First-principles data

[LAK on r2SCAN geometries] a-InZnO (In:Zn = 5:1), O atom (of a hydroxyl; neighbours Zn at 2.17 Å (which has 4 O), In at 2.20 Å (5 O), In at 2.34 Å (3 O); H at 1.009 Å; 1.01 Å from the defect) at interstitial H (charge -1; as a hydroxyl; nearest metals Zn at 2.2 Å, In at 2.4 Å, In at 2.5 Å, In at 2.7 Å and In at 3.1 Å) (remark: such values missed their lab check; a learned potential made the glass; the structure isn't a minimum in HSE06; it may ionize in a larger cell; metals trap two of the electrons, and in HSE06 such forms are almost never as stable as charge +1; includes a lasting rearrangement of the glass): NQCC C_Q for ¹⁷O = -3.68 MHz, ηQ = 0.72
[r2SCAN with semicore states] amorphous Ga-Zn oxide (Ga:Zn = 2:1), O atom (bonded to 3 Zn at 1.83 to 1.89 Å), defect-free, quenched sample 6 (remark: such values missed their lab check; a learned potential made the glass): NQCC C_Q for ¹⁷O = 3.97 MHz
[LAK on r2SCAN geometries] a-GaZnO (Ga:Zn = 5:1), O atom (bonded to 3 Ga; 2.95 Å from the defect) at an O vacancy (charge 0; the missing O was bonded to 2 Ga and 1 Zn; nearest metals Ga at 1.2 Å, Ga at 1.6 Å, Zn at 2.5 Å, Ga at 3.1 Å and Ga at 3.3 Å) (remark: such values missed their lab check; a learned potential made the glass): NQCC C_Q for ¹⁷O = 4.94 MHz
[LAK on r2SCAN geometries] amorphous 5:1:6 indium-gallium-zinc oxide, O atom (bonded to 3 In and 1 Zn at 1.90 to 2.40 Å), defect-free, melt-quenched sample 7 (remark: such values missed their lab check; a learned potential made the glass): NQCC C_Q for ¹⁷O = 2.79 MHz
[DFT-r2SCAN] a-InGaO (In:Ga = 1:5), O atom (of a hydroxyl; neighbours Ga at 1.84 Å (which has 4 O), Ga at 1.89 Å (5 O); H at 1.027 Å; 1.03 Å from the defect) at interstitial H (charge +1; as a hydroxyl; nearest metals Ga at 2.3 Å, Ga at 2.5 Å, In at 2.8 Å, Ga at 2.8 Å and In at 3.3 Å) (remark: such values missed their lab check; a learned potential made the glass; includes a lasting rearrangement of the glass): NQCC C_Q for ¹⁷O = 8.18 MHz, ηQ = 0.05
[LAK on r2SCAN geometries] amorphous 3:2:1 indium-gallium-zinc oxide, O atom (bonded to 2 In, 1 Ga and 1 Zn; 2.77 Å from the defect) at an O vacancy (charge 0; the missing O was bonded to 2 In, 1 Ga and 1 Zn; nearest metals Ga at 1.5 Å, In at 2.1 Å, In at 2.6 Å, Zn at 2.9 Å and Zn at 3.0 Å) (remark: such values missed their lab check; a learned potential made the glass): NQCC C_Q for ¹⁷O = -3.66 MHz
[r2SCAN with semicore states] amorphous 2:1:3 indium-gallium-zinc oxide, O atom (bonded to 3 In and 1 Zn at 2.01 to 2.26 Å), defect-free, melt-quenched sample 3 (remark: such values missed their lab check; a learned potential made the glass): NQCC C_Q for ¹⁷O = 2.18 MHz
[LAK on r2SCAN geometries] amorphous Ga-Zn oxide (Ga:Zn = 1:2), O atom (neighbours Ga at 1.92 Å (which has 4 O), Ga at 1.93 Å (4 O), Zn at 1.94 Å (3 O); 2.93 Å from the defect) at an O vacancy holding one H (charge +1; as H on metal; the missing O was bonded to 1 Ga and 3 Zn; nearest metals Ga at 1.9 Å, Zn at 2.0 Å, Zn at 2.5 Å, Zn at 2.6 Å and Zn at 3.5 Å) (remark: such values missed their lab check; a learned potential made the glass): NQCC C_Q for ¹⁷O = 3.65 MHz, ηQ = 0.51
[DFT-r2SCAN] amorphous In-Ga-Zn oxide (In:Ga:Zn = 3:1:1), O atom (bonded to 2 In and 2 Zn; 2.33 Å from the defect) at an O vacancy (charge +2; the missing O was bonded to 2 In and 2 Zn; nearest metals In at 2.0 Å, In at 2.2 Å, Zn at 2.6 Å, Zn at 2.9 Å and Zn at 3.1 Å) (remark: such values missed their lab check; a learned potential made the glass; includes a lasting rearrangement of the glass): NQCC C_Q for ¹⁷O = -3.07 MHz, ηQ = 0.57
[LAK on r2SCAN geometries] a-InZnO (In:Zn = 2:1), O atom (bonded to 3 In at 2.04 to 2.12 Å), defect-free, melt-quenched sample 6 (remark: such values missed their lab check; a learned potential made the glass): NQCC C_Q for ¹⁷O = 4.72 MHz
[DFT-r2SCAN] amorphous Ga-Zn oxide (Ga:Zn = 1:1), O atom (bonded to 1 Ga and 2 Zn; 3.31 Å from the defect) at interstitial H (charge +1; as a hydroxyl; nearest metals Zn at 2.5 Å, Ga at 2.5 Å, Zn at 2.5 Å, Zn at 2.6 Å and Ga at 2.8 Å) (remark: such values missed their lab check; a learned potential made the glass; includes a lasting rearrangement of the glass): NQCC C_Q for ¹⁷O = 5.15 MHz, ηQ = 0.62
[HSE06 on r2SCAN geometries] amorphous In-Ga-Zn oxide (In:Ga:Zn = 1:1:4), O atom (bonded to 1 Ga and 2 Zn; 2.86 Å from the defect) at an O vacancy holding two H (charge 0; as two H on metals; the missing O was bonded to 1 In, 1 Ga and 2 Zn; nearest metals Ga at 1.8 Å, Zn at 2.1 Å, In at 2.4 Å, Zn at 2.6 Å and Ga at 3.3 Å) (remark: such values missed their lab check; a learned potential made the glass): NQCC C_Q for ¹⁷O = 5.87 MHz
[LAK on r2SCAN geometries] amorphous In-Ga oxide (In:Ga = 1:2), O atom (bonded to 2 In and 1 Ga; 3.31 Å from the defect) at an O vacancy holding one H (charge -1; as H on metal; the missing O was bonded to 2 In and 1 Ga; nearest metals In at 1.9 Å, In at 1.9 Å, Ga at 1.9 Å, In at 3.3 Å and Ga at 3.5 Å) (remark: such values missed their lab check; a learned potential made the glass; metals trap two of the electrons, and in HSE06 such forms are almost never as stable as charge +1): NQCC C_Q for ¹⁷O = 5.52 MHz
[LAK on r2SCAN geometries] amorphous 2:3:1 indium-gallium-zinc oxide, O atom (bonded to 2 In and 2 Zn; 3.60 Å from the defect) at an O vacancy (charge 0; the missing O was bonded to 1 In, 1 Ga and 2 Zn; nearest metals Ga at 1.3 Å, Zn at 1.8 Å, Zn at 1.9 Å, In at 2.4 Å and In at 3.3 Å) (remark: such values missed their lab check; a learned potential made the glass): NQCC C_Q for ¹⁷O = -2.15 MHz
[r2SCAN with semicore states] a-InGaO (In:Ga = 1:1), O atom (bonded to 1 In and 2 Ga at 1.86 to 2.08 Å), defect-free, melt-quenched sample 8 (remark: such values missed their lab check; a learned potential made the glass): NQCC C_Q for ¹⁷O = 4.64 MHz
[LAK on r2SCAN geometries] a-InZnO (In:Zn = 1:2), O atom (bonded to 2 In and 2 Zn at 1.95 to 2.48 Å), defect-free, melt-quenched sample 6 (remark: such values missed their lab check; a learned potential made the glass): NQCC C_Q for ¹⁷O = 1.99 MHz